Relaxed structures from a DFT study of interstitial Cu at the Al core of the perfect 60° dislocation in AlAs (F-43m)

They can include metastable forms and reference structures, such as a clean host or a free molecule. Learned potentials proposed many of the starting structures, and made any amorphous part.

The defect in the dipole's cell (Al288As288Cu, charge -3), relaxed in r2SCAN:
577
Lattice="18.933 -19.7561 -0.9002 22.6942 19.7561 0.4501 0 0 16.0645" pbc="T T T"
As 24.847 -0.439 -0.238
As 23.003 -3.71 -0.02
Al 18.325 -2.869 -0.031
Al 25.318 -2.876 -0.02
As 20.869 -6.987 0.143
Al 23.177 -6.17 0.114
As 16.082 -3.741 0.064
As 30.166 -3.688 0.089
As 20.679 -16.874 0.203
Al 23.042 -16.05 0.201
As 23.193 -13.585 0.226
Al 25.548 -12.804 0.236
As 25.577 -10.328 0.209
Al 27.913 -9.51 0.243
Al 20.938 -9.445 0.209
As 27.865 -7.036 0.169
Al 16.254 -6.185 0.214
Al 30.177 -6.137 0.211
Al 16.217 -15.982 0.267
As 16.322 -13.538 0.327
Al 18.616 -12.72 0.261
As 18.636 -10.267 0.261
As 11.117 -0.631 0.348
Al 14.054 -9.486 0.388
As 13.997 -7.057 0.394
Al 11.615 -3.011 0.421
Al 32.609 -2.66 0.42
Al 31.33 -0.409 0.399
As 11.769 -10.302 0.519
As 34.019 -0.337 0.539
Al 9.447 -6.379 0.623
As 40.526 -0.433 0.581
Al 36.212 0.626 0.602
As 7.128 -7.066 0.732
As 9.441 -3.993 0.75
As 36.62 3.014 0.786
Al 5.151 -2.844 0.885
Al 34.469 7.037 0.91
Al 1.245 0.445 1.038
Al 32.139 3.914 0.991
As 32.158 6.33 1.026
As 5.746 -0.43 1.077
Al 8.184 0.339 1.074
As 8.859 2.755 1.127
Al 29.834 10.272 1.111
Al 11.363 3.463 1.247
As 11.331 6.005 1.227
Al 27.596 7.05 1.172
As 13.664 9.448 1.236
As 27.536 9.485 1.201
As 29.912 3.055 1.268
As 25.338 6.158 1.315
Al 13.664 6.936 1.297
As 20.674 9.456 1.332
Al 16.007 10.292 1.302
Al 22.986 10.29 1.307
As 16.061 12.775 1.291
As 23.031 12.754 1.33
Al 18.417 13.591 1.34
Al 25.338 13.61 1.291
As 16.259 2.848 1.43
Al 25.518 3.697 1.395
As 18.414 6.16 1.373
Al 20.729 6.989 1.371
As 18.63 16.053 1.387
As 25.521 16.067 1.368
Al 21.007 16.899 1.403
As 14.417 -0.519 1.525
As 23.244 2.856 1.483
Al 18.573 3.691 1.466
Al 16.665 0.396 1.631
As 21.356 -0.436 1.72
Al 23.632 0.41 1.714
As 28.294 -0.418 1.759
As 19.507 -3.71 2
As 26.573 -3.683 2.039
Al 21.79 -2.876 1.961
Al 28.931 -2.821 2.041
As 24.369 -6.994 2.141
Al 19.693 -6.165 2.144
Al 14.91 -2.909 2.054
Al 19.574 -16.031 2.225
Al 22.055 -12.745 2.238
As 22.094 -10.278 2.221
Al 24.422 -9.466 2.21
As 17.411 -7.006 2.223
Al 26.696 -6.155 2.158
As 17.26 -16.888 2.261
As 19.733 -13.569 2.263
As 29.112 -10.345 2.269
Al 17.481 -9.456 2.275
As 31.445 -6.918 2.252
Al 15.185 -12.735 2.351
As 15.196 -10.294 2.382
Al 12.852 -6.261 2.419
Al 33.815 -6.094 2.37
As 12.732 -3.842 2.412
As 33.966 -3.618 2.353
Al 30.26 0.888 2.448
Al 10.619 -9.529 2.547
Al 36.4 -2.813 2.457
Al 32.883 0.618 2.517
As 10.593 -7.124 2.608
As 37.153 -0.421 2.584
Al 39.477 0.428 2.607
Al 6.04 -6.221 2.763
Al 8.435 -3.104 2.796
Al 35.505 3.792 2.819
As 6.122 -3.783 2.869
As 33.223 3.026 2.939
As 35.586 6.224 2.899
Al 31.013 7.11 3.048
As 9.012 -0.732 3.098
As 2.309 -0.41 3.051
Al 4.683 0.438 3.084
As 5.251 2.868 3.109
Al 7.681 3.623 3.135
As 30.988 9.524 3.104
Al 28.792 3.975 3.213
As 7.786 6.111 3.152
As 28.706 6.381 3.208
Al 10.16 6.896 3.22
Al 12.498 10.33 3.228
Al 26.412 10.302 3.231
As 12.671 2.734 3.288
As 14.888 6.132 3.327
Al 24.194 6.995 3.325
As 17.185 9.457 3.319
As 24.124 9.453 3.306
Al 19.516 10.285 3.34
As 26.43 12.747 3.28
As 19.572 12.754 3.346
Al 21.904 13.588 3.346
Al 13.135 0.27 3.435
As 26.647 2.866 3.412
Al 15.001 3.647 3.401
As 21.899 6.16 3.382
Al 17.22 6.979 3.369
As 22.111 16.05 3.404
Al 24.452 16.918 3.391
As 19.782 2.865 3.497
Al 22.075 3.698 3.475
As 17.889 -0.433 3.685
Al 20.166 0.416 3.696
Al 27.07 0.412 3.717
As 24.8 -0.435 3.764
As 23.002 -3.71 4
Al 18.326 -2.867 3.987
Al 25.314 -2.866 4.002
Al 23.174 -6.17 4.134
As 16.083 -3.739 4.082
As 30.354 -3.424 4.131
As 20.685 -16.871 4.227
Al 23.05 -16.039 4.222
As 23.209 -13.569 4.245
As 25.615 -10.282 4.226
Al 20.929 -9.455 4.226
As 20.865 -6.993 4.161
As 27.96 -6.923 4.185
Al 16.257 -6.183 4.232
Al 30.301 -5.975 4.232
Al 16.141 -16.049 4.272
As 16.29 -13.591 4.341
Al 25.567 -12.773 4.254
Al 18.59 -12.747 4.276
As 18.625 -10.288 4.278
Al 27.958 -9.437 4.256
Al 14.059 -9.482 4.405
As 14 -7.053 4.411
Al 11.614 -3.008 4.438
Al 32.925 -2.754 4.393
As 11.116 -0.627 4.364
As 11.774 -10.29 4.534
Al 9.447 -6.374 4.642
As 33.727 -0.395 4.568
As 40.515 -0.43 4.625
Al 36.062 0.417 4.59
As 7.128 -7.058 4.753
As 9.44 -3.989 4.768
As 36.54 2.858 4.789
Al 5.152 -2.845 4.902
Al 34.476 7.052 4.923
Al 32.153 3.941 4.979
As 32.169 6.352 5.024
As 5.75 -0.431 5.096
Al 8.187 0.339 5.092
Al 1.241 0.447 5.069
Al 30.353 0.858 5.138
As 8.861 2.755 5.146
Al 29.835 10.281 5.136
As 29.872 3.249 5.226
As 11.335 6.008 5.246
Al 27.574 7.1 5.246
As 27.527 9.523 5.246
Al 11.366 3.464 5.265
As 25.33 6.174 5.339
Al 13.667 6.939 5.315
As 13.668 9.453 5.254
As 20.678 9.455 5.348
Al 16.01 10.303 5.314
Al 22.991 10.287 5.323
As 16.057 12.791 5.292
As 23.033 12.751 5.344
Al 18.416 13.603 5.347
Al 25.342 13.602 5.307
As 16.263 2.849 5.448
Al 25.496 3.715 5.401
As 18.418 6.161 5.39
Al 20.734 6.988 5.386
As 18.608 16.073 5.377
As 25.523 16.061 5.383
Al 20.998 16.9 5.414
As 14.418 -0.518 5.542
As 23.233 2.86 5.505
Al 18.578 3.692 5.484
Al 16.666 0.397 5.649
As 21.364 -0.432 5.747
Al 23.641 0.417 5.745
As 28.301 -0.324 5.765
As 19.51 -3.709 6.018
As 26.618 -3.645 6.043
Al 21.794 -2.873 5.98
Al 14.909 -2.909 6.069
Al 28.961 -2.707 6.061
Al 19.555 -16.034 6.237
As 22.102 -10.271 6.235
Al 24.433 -9.449 6.224
As 17.412 -7.009 6.24
As 24.394 -6.974 6.153
Al 19.694 -6.165 6.162
Al 26.724 -6.119 6.17
As 17.229 -16.895 6.271
As 19.726 -13.571 6.277
Al 22.052 -12.739 6.251
As 29.121 -10.321 6.283
Al 17.48 -9.46 6.291
As 31.469 -6.882 6.275
Al 15.178 -12.745 6.362
As 15.196 -10.302 6.396
Al 12.85 -6.262 6.435
Al 33.85 -6.115 6.409
As 12.73 -3.843 6.427
As 34.016 -3.641 6.45
Al 36.448 -2.848 6.513
Al 32.538 0.674 6.487
Al 10.618 -9.533 6.564
As 10.592 -7.127 6.625
As 37.054 -0.432 6.635
Al 39.415 0.426 6.632
Al 6.038 -6.218 6.784
Al 8.434 -3.103 6.814
Al 35.488 3.768 6.808
As 6.121 -3.781 6.888
As 33.213 3.023 6.928
As 35.584 6.205 6.902
As 9.015 -0.731 7.114
As 2.312 -0.414 7.071
Al 4.686 0.439 7.102
As 5.254 2.871 7.127
Al 31.022 7.093 7.063
As 30.989 9.511 7.12
Al 7.684 3.63 7.15
As 7.792 6.122 7.168
As 28.72 6.345 7.247
Al 10.165 6.911 7.233
Al 12.505 10.349 7.24
As 12.674 2.735 7.305
Al 28.779 3.929 7.255
As 14.892 6.134 7.343
As 17.186 9.463 7.333
As 24.122 9.455 7.33
Al 26.405 10.316 7.274
As 26.426 12.757 7.309
As 26.612 2.913 7.443
Al 15.004 3.649 7.417
As 21.897 6.163 7.405
Al 17.222 6.983 7.383
Al 24.19 6.997 7.355
Al 19.518 10.288 7.353
As 19.57 12.759 7.355
Al 21.905 13.587 7.36
As 22.107 16.048 7.415
Al 24.451 16.914 7.405
Al 13.136 0.271 7.452
As 19.786 2.867 7.519
Al 22.079 3.702 7.504
As 17.89 -0.433 7.702
Al 20.167 0.417 7.717
Al 27.121 0.507 7.73
As 24.866 -0.413 7.787
As 23.025 -3.695 8.012
Al 18.323 -2.868 8.001
Al 25.344 -2.85 8.015
Al 23.188 -6.159 8.146
As 16.081 -3.742 8.096
As 20.672 -16.872 8.237
Al 23.043 -16.038 8.234
As 25.618 -10.277 8.241
Al 20.934 -9.449 8.241
As 20.877 -6.986 8.175
As 27.965 -6.914 8.201
Al 16.254 -6.186 8.246
As 30.34 -3.412 8.156
Al 16.126 -16.054 8.287
As 23.206 -13.567 8.258
Al 25.566 -12.769 8.268
Al 18.586 -12.747 8.291
As 18.628 -10.286 8.293
Al 27.962 -9.429 8.274
Al 30.303 -5.965 8.256
As 16.285 -13.594 8.356
Al 14.055 -9.49 8.418
As 13.997 -7.059 8.425
Al 32.878 -2.723 8.443
As 11.118 -0.628 8.38
As 11.771 -10.306 8.546
Al 11.615 -3.009 8.454
As 40.492 -0.434 8.631
As 33.498 -0.31 8.561
Al 35.911 0.44 8.612
Al 9.446 -6.375 8.657
As 7.128 -7.064 8.768
As 9.44 -3.99 8.783
As 36.519 2.858 8.795
Al 5.149 -2.844 8.92
Al 34.475 7.031 8.931
Al 32.187 3.909 8.977
As 32.166 6.325 9.042
As 5.755 -0.432 9.111
Al 8.191 0.34 9.108
Al 1.227 0.446 9.078
As 8.864 2.758 9.161
As 29.919 3.149 9.223
Al 29.835 10.275 9.151
Al 11.367 3.468 9.279
As 11.336 6.014 9.259
Al 13.668 6.944 9.328
Al 27.591 7.071 9.283
As 13.67 9.462 9.267
As 27.534 9.502 9.271
Al 16.015 10.296 9.337
Al 22.985 10.29 9.344
As 16.073 12.781 9.331
Al 25.336 13.608 9.332
As 18.415 6.164 9.407
As 25.334 6.179 9.368
Al 20.73 6.992 9.407
As 20.672 9.46 9.367
As 23.028 12.753 9.364
Al 18.432 13.587 9.375
As 18.634 16.051 9.428
As 25.518 16.064 9.404
Al 21.012 16.89 9.439
As 16.262 2.848 9.463
As 23.245 2.861 9.532
Al 18.576 3.694 9.501
Al 25.507 3.725 9.47
As 14.419 -0.52 9.558
Al 16.666 0.396 9.665
As 21.382 -0.427 9.759
As 28.275 -0.353 9.82
Al 23.666 0.419 9.765
As 19.511 -3.706 10.028
Al 21.794 -2.87 9.989
As 26.621 -3.645 10.066
Al 14.909 -2.91 10.085
Al 28.979 -2.743 10.124
Al 19.548 -16.035 10.25
As 22.102 -10.271 10.25
Al 24.433 -9.449 10.24
As 24.395 -6.973 10.168
Al 19.695 -6.162 10.173
Al 26.726 -6.121 10.19
Al 30.242 0.957 10.168
As 17.218 -16.894 10.285
As 19.724 -13.572 10.291
Al 22.051 -12.74 10.266
As 29.121 -10.322 10.298
Al 17.481 -9.457 10.305
As 17.413 -7.007 10.253
As 31.468 -6.881 10.293
Al 15.183 -12.739 10.379
As 15.197 -10.297 10.411
Al 12.849 -6.265 10.449
Al 33.846 -6.102 10.432
As 12.731 -3.845 10.443
As 34.003 -3.619 10.473
Al 36.44 -2.844 10.543
Al 10.617 -9.538 10.575
As 10.591 -7.132 10.638
As 37.005 -0.416 10.621
Al 39.387 0.428 10.632
Al 32.675 0.692 10.696
Al 6.038 -6.223 10.8
Al 8.434 -3.106 10.829
Al 35.523 3.785 10.831
As 6.122 -3.786 10.903
As 35.59 6.217 10.921
As 33.249 3.061 10.96
As 9.015 -0.734 11.13
As 2.314 -0.411 11.075
Al 4.687 0.44 11.112
As 5.253 2.872 11.137
Al 31.025 7.087 11.08
As 30.989 9.504 11.134
Al 7.683 3.63 11.163
As 7.791 6.122 11.181
Al 10.165 6.91 11.247
As 12.672 2.733 11.318
As 28.748 6.274 11.267
As 24.12 9.458 11.348
Al 12.506 10.348 11.255
Al 26.409 10.306 11.292
As 26.428 12.749 11.325
Al 15.001 3.646 11.431
Al 28.891 3.842 11.351
As 14.89 6.131 11.355
As 21.896 6.162 11.421
Al 17.219 6.981 11.402
Al 24.188 7 11.378
As 17.184 9.461 11.358
Al 19.515 10.288 11.376
As 19.569 12.757 11.39
Al 21.902 13.587 11.383
As 22.106 16.048 11.447
Al 24.448 16.919 11.425
Al 13.134 0.268 11.466
As 19.782 2.865 11.533
As 26.671 2.886 11.473
Al 22.074 3.699 11.522
As 17.893 -0.433 11.716
Al 20.172 0.416 11.728
As 24.861 -0.424 11.816
Al 27.134 0.455 11.861
As 23.005 -3.704 12.021
Al 18.327 -2.868 12.016
Al 25.319 -2.865 12.033
As 16.083 -3.741 12.111
As 20.677 -16.87 12.245
Al 23.045 -16.039 12.246
As 20.868 -6.99 12.187
As 27.957 -6.93 12.219
Al 23.177 -6.166 12.159
As 30.331 -3.438 12.202
Al 16.139 -16.047 12.314
As 23.206 -13.569 12.271
Al 25.565 -12.775 12.283
Al 18.59 -12.745 12.307
As 18.626 -10.285 12.307
As 25.613 -10.285 12.256
Al 20.931 -9.452 12.254
Al 27.958 -9.442 12.292
Al 16.255 -6.185 12.261
Al 30.297 -5.986 12.283
As 16.291 -13.587 12.373
Al 14.054 -9.487 12.433
As 13.997 -7.057 12.44
As 11.118 -0.632 12.396
Al 11.614 -3.013 12.47
Al 32.869 -2.749 12.502
As 11.768 -10.304 12.56
As 40.504 -0.43 12.616
Al 9.446 -6.381 12.673
As 33.607 -0.35 12.673
Al 35.994 0.443 12.675
As 7.129 -7.072 12.784
As 9.44 -3.995 12.799
As 36.532 2.875 12.83
Al 5.153 -2.844 12.933
Al 34.47 7.034 12.948
Al 32.146 3.901 12.997
As 5.752 -0.431 13.123
Al 8.188 0.338 13.122
Al 1.234 0.448 13.079
As 32.162 6.319 13.06
As 8.861 2.755 13.174
As 30.038 2.787 13.219
Al 29.836 10.265 13.167
Al 11.365 3.463 13.293
As 11.334 6.006 13.272
Al 13.667 6.935 13.34
Al 27.61 7.038 13.289
As 13.668 9.448 13.277
As 27.54 9.476 13.281
Al 25.337 13.611 13.342
As 18.413 6.159 13.422
As 25.339 6.169 13.378
Al 20.727 6.988 13.421
As 20.673 9.455 13.383
Al 16.007 10.304 13.356
Al 22.984 10.29 13.361
As 16.053 12.794 13.359
As 23.031 12.752 13.381
Al 18.413 13.604 13.398
As 25.523 16.067 13.417
As 16.258 2.847 13.478
As 23.245 2.855 13.541
Al 18.572 3.69 13.516
Al 25.513 3.71 13.464
As 18.602 16.073 13.471
Al 20.993 16.899 13.462
As 14.416 -0.522 13.572
Al 16.663 0.394 13.678
As 21.371 -0.432 13.774
Al 23.653 0.41 13.783
As 28.412 -0.374 13.856
As 19.51 -3.706 14.046
Al 21.795 -2.873 14.007
As 26.559 -3.695 14.065
Al 14.908 -2.913 14.101
Al 28.889 -2.785 14.137
As 24.365 -6.999 14.18
Al 19.697 -6.16 14.19
Al 26.69 -6.162 14.2
As 17.25 -16.886 14.302
Al 19.567 -16.031 14.264
As 19.729 -13.57 14.307
Al 22.052 -12.746 14.28
As 22.091 -10.28 14.264
As 29.111 -10.347 14.315
Al 24.419 -9.47 14.254
Al 17.488 -9.447 14.321
As 17.415 -7 14.269
As 31.45 -6.932 14.309
Al 15.201 -12.715 14.395
As 15.204 -10.279 14.427
Cu 30.448 0.665 14.43
Al 12.847 -6.269 14.466
Al 33.809 -6.091 14.463
As 12.73 -3.849 14.459
Al 10.613 -9.548 14.593
As 33.937 -3.612 14.552
Al 36.385 -2.812 14.593
As 37.124 -0.415 14.646
Al 39.457 0.43 14.639
As 10.589 -7.139 14.655
Al 32.847 0.802 14.72
Al 6.039 -6.22 14.812
Al 8.436 -3.105 14.844
As 6.123 -3.783 14.918
Al 35.548 3.841 14.857
As 35.604 6.263 14.939
As 33.264 3.165 14.999
As 9.013 -0.733 15.146
As 2.31 -0.409 15.086
Al 4.683 0.438 15.125
Al 31.015 7.064 15.095
As 5.249 2.868 15.152
Al 7.68 3.622 15.178
Al 28.902 3.711 15.215
As 7.785 6.11 15.197
As 28.761 6.179 15.249
As 30.985 9.486 15.151
As 12.67 2.732 15.335
Al 10.159 6.895 15.262
Al 12.5 10.32 15.267
Al 26.406 10.314 15.287
As 26.428 12.756 15.332
Al 14.999 3.646 15.448
As 14.886 6.131 15.373
As 21.894 6.16 15.433
Al 17.217 6.978 15.416
Al 24.188 6.994 15.383
As 17.183 9.457 15.368
As 24.121 9.454 15.359
Al 19.514 10.285 15.389
As 19.57 12.754 15.396
Al 21.902 13.588 15.395
Al 24.452 16.92 15.437
Al 13.134 0.268 15.482
As 19.781 2.864 15.546
As 26.656 2.851 15.46
Al 22.074 3.698 15.529
As 22.112 16.049 15.453
As 17.885 -0.435 15.73
Al 20.161 0.414 15.741
Al 27.128 0.416 15.744
